* YbHCl in #129: HSE06 (remark: doubtful: two programs disagree under PBEsol) calculated VBM–CBM gap 2.76 eV
* Hf$_2$TiGeO$_8$ in #10, Nb$_{Hf}$ center, 1 of 4 replaced: HSE06 (remark: doubtful: the run may have ended in a false, metastable or unconverged electronic or spin state) calculated widest gap in the density of states around E$_F$ 3.101 eV, calculated occupied-unoccupied gap 0.000 eV, net spin magnetic moment per cell 0.000 μ_B, maximum local spin moment 0.011 μ_B
* chalcopyrite cadmium germanium arsenide: MACE-MPA-0 (machine-learned potential) mean atomic volume 26.3 Å^3/atom
* PtPd$_3$ in #139, (100) facet, 3.9 Å thick film: mBEEF electron work function 5.14 eV
* Mg$_7$ScRh$_2$Ag$_6$ in #107: r2SCAN formation energy from the elements -0.35 eV atom⁻¹
* Pt$_5$Al in #189: MEAM (force field) (remark: without LO-TO splitting) highest Γ-point phonon frequency 309 cm^-1
* CsSnGaF$_6$ in #1, neutral Va$_{F}$ center (site 4 of 6), 27-atom host supercell: HSE06 calculated widest gap in the density of states around E$_F$ 2.038 eV, calculated occupied-unoccupied gap 1.722 eV, net spin magnetic moment per cell 1 μ_B, maximum local spin moment 0.107 μ_B
* Rb$_5$NaO$_2$Te in #123, neutral Va$_{Rb}$ center (12-fold site), 36-atom host supercell: PBEsol maximum local spin moment 0.244 μ_B
* Zn$_2$ZrF$_8$ in #12, (001) facet, 4.3 Å thick film: HSE06 surface formation energy 0.16 J/m2
* AuAg$_8$ in #139: r2SCAN mean atomic volume 17.3 Å^3/atom
* NbGaF6 in P312, neutral Ga interstitial, 24-atom cell: HISS calculated widest gap in the density of states around E$_F$ 2.495 eV, calculated occupied-unoccupied gap 0.278 eV, net spin magnetic moment per cell 1 μ_B
* Mn in P63/mmc, (0001) surface, 15.9 Å film: vdW-DF3-opt1 electron work function 5.32 eV; vs measured: Mn (I-43m): work function 3.8 eV (photoelectric)
* Ag$_3$AuCd$_2$O$_8$ in #2: PBEsol calculated VBM–CBM gap 0.83 eV
* Ta$_5$Ti$_3$C$_8$ in #21, neutral Va$_{C}$ center (site 3 of 3), 32-atom supercell, elemental reference states: OFR2 (remark: doubtful: it includes the strain energy of another functional's geometry) E$_f$ 0.97 eV
* Pd$_4$Cu$_3$Ga$_2$ in #164, (10$\bar{1}$0) facet, 14.5 Å thick film: r2SCAN electron work function 4.57 eV
* Ba2SnBiO6 in Fm-3m, Pb substituting for Bi, 1 in 4: LDA (remark: doubtful: it includes the strain energy of another functional's geometry) energy of substitution 0.24 eV
* TaSe$_2$ (tantalum diselenide) in #187, P$_{Se}$ center (site 1 of 4), 1 of 24 replaced: r²SCAN+D3(BJ) energy of substitution 1.44 eV
* HMnCl$_3$ in #2: rVV10 (remark: not the ground state; without LO-TO splitting) highest Γ-point phonon frequency 2358 cm^-1
* Pd$_4$AuCu in #123: PET-OMat-S (machine-learned potential) incompressibility 155 GPa
* Rh$_2$Co$_4$Pt in #160: PET-OMat-S (machine-learned potential) (remark: without LO-TO splitting) highest Γ-point phonon frequency 268 cm^-1
* K$_2$CdN$_{12}$ in #12, neutral Va$_{N}$ center (site 5 of 6), 45-atom host supercell: WC net spin magnetic moment per cell 1 μ_B, maximum local spin moment 0.336 μ_B
* La5In3O in Fmmm: SOGGA mean density of states in a window of roughly ±0.4 eV centred on E$_F$ 1.082 states/eV per atom
* ScInGaN$_3$ in #9, neutral Va$_{In}$ center, 36-atom supercell, elemental reference states: PBEsol E$_f$ 6.43 eV
* Pt2Pd in I4/mmm, (110) surface, 5.9 Å film: r²SCAN+D3(BJ)-ATM calculated VBM–CBM gap 0.00 eV
* Pb2Cd2SnSe5 in R-3m, (010) surface, 8.4 Å film: HSEsol calculated VBM–CBM gap 1.53 eV
* MgCN$_2$ (magnesium cyanamide) in #194, (11$\bar{2}$0) facet, 8.1 Å thick film: vdW-DF-cx (remark: doubtful: it includes the strain energy of another functional's geometry) surface formation energy 0.96 J/m2
* Cs$_2$K$_2$CdP$_2$ in #166, (11$\bar{2}$0) facet, 5.8 Å thick film: PBEsol EA 1.46 eV
* V$_2$WTa$_2$C$_5$ in #160, neutral Va$_{C}$ center (site 3 of 5), 40-atom supercell, elemental reference states: SevenNet-0 (machine-learned potential) (remark: doubtful: the cells may differ in a second way, such as a distortion that only some of them made, so their differences needn't come from the stated change) E$_f$ 0.27 eV
* Zr$_3$AlC$_2$ MAX phase: GAM mean density of states in a window of roughly ±0.4 eV centred on E$_F$ 0.302 states/eV per atom
* AuAg$_4$Al in #65, (010) facet, 6.3 Å thick film: HSE06 (remark: doubtful: the k-mesh, or the interpolation on it, may be too coarse) mean density of states in a window of roughly ±0.2 eV centred on E$_F$ 0.334 states/eV per atom
* BaPtPd$_2$Ga$_4$ in #166: r2SCAN mean density of states in a window of roughly ±0.4 eV centred on E$_F$ 0.354 states/eV per atom
* CsK$_3$V$_4$N$_8$ in #115: WC mean atomic volume 17.5 Å^3/atom